formula; method; remark; ideal work of separation (W_sep) [J/m2]
Mo(110) deposited on YF3(010); r²SCAN+rVV10; this method failed a lab check: work of separation; 0.811